Simulation summary

Within PBE+U, cubic Eu3Ni6Si2 (Im-3m) is found to have an E_f of -0.32 eV/atom.
trigonal HfSiC2 (P3m1) (P3m1 configuration, 38% heteroatomic pairs) was studied in DFT-PBE (remark: doubtful: it includes the strain energy of another functional's geometry), where its E_f equals -0.05 eV/atom.
Within DFT (LDA), NiCuSi2 (Pmn21) (remark: doubtful: it includes the strain energy of another functional's geometry) is found to have an E_f of -0.18 eV/atom.
Within PBEsol+D3, orthorhombic boron orthophosphate (BPO4) (I222) (remark: doubtful: it includes the strain energy of another functional's geometry) is found to have an E_f of -2.07 eV/atom.
orthorhombic ordered Al0.75In0.25Sb0.5As0.5 (Pmm2) was studied in DFT-PBEsol, where its E_f equals -0.20 eV/atom.
Within DFT-r2SCAN, rhombohedral CdIn4As4S (R3m) is found to have an E_f of -0.46 eV/atom.
trigonal SnSi2 (P3m1) was studied in revPBE (remark: doubtful: it includes the strain energy of another functional's geometry), where its E_f equals 0.20 eV/atom.
Within DFT-PBEsol, tetragonal RuCoPtRh (P4mm) is found to have an E_f of 0.02 eV/atom.
Within SevenNet-l3i5 (machine-learned potential), trigonal TiTaCSn (P3m1) is found to have an E_f of 0.48 eV/atom.
orthorhombic ordered Ga0.5Al0.5As0.5Sb0.5 (Pmm2) was studied in MACE-MPA-0 (machine-learned potential), where its E_f equals -0.27 eV/atom.
Within vdW-DF, rhombohedral Sc4In3N7 (R-3m) (R-3m configuration, 14% heteroatomic pairs) is found to have an E_f of -1.16 eV/atom.
Ti2Nb3WN6 (P3m1) was studied in DFT-PBE (remark: doubtful: it includes the strain energy of another functional's geometry), where its E_f equals -1.23 eV/atom.
NiO2 (Fd-3m) was studied in vdW-DF2, where its E_f equals -0.94 eV/atom.
CdSiN2 (R3m) was studied in DFT-PBE (remark: doubtful: it includes the strain energy of another functional's geometry), where its E_f equals -0.08 eV/atom.
tetragonal Sc3Y2N5 (I4/mmm) was studied in MACE-MPA-0 (machine-learned potential), where its E_f equals -1.81 eV/atom.
Within DFT-r2SCAN, rhombohedral CoNi3Sn4 (R3) (remark: doubtful: it includes the strain energy of another functional's geometry) is found to have an E_f of 0.10 eV/atom.
Within revPBE+D3, wurtzite zinc monosulfide (P63mc) is found to have an E_f of -0.93 eV/atom. As measured, ZnS (zincblende, F-43m) has a formation enthalpy of -206 kJ/mol (298.15 K).
Within PET-OMat-S (machine-learned potential), trigonal Tl2MnCoI6 (P-3m1) is found to have an E_f of -0.48 eV/atom.
Within DFT (LDA), trigonal ordered Cd0.25Hg0.75S0.625Se0.375 (P3m1) (remark: doubtful: it includes the strain energy of another functional's geometry) is found to have an E_f of -0.34 eV/atom.
Within DFT-PBEsol, trigonal ordered NaGa0.5Al0.5O2 (P-3m1) is found to have an E_f of -1.96 eV/atom.
Within PET-OMat-S (machine-learned potential), Sn3SiC4 (P-43m) is found to have an E_f of 0.56 eV/atom.
Within DFT-PBEsol, orthorhombic ordered Na0.5Li0.5TaO3 (Cmmm) is found to have an E_f of -2.71 eV/atom.
tetragonal Sr2TiZnO6 (P4/mmm) was studied in DFT-PBEsol, where its E_f equals -2.39 eV/atom.
RuTeSe (Pmn21) was studied in MACE-MPA-0 (machine-learned potential), where its E_f equals -0.37 eV/atom.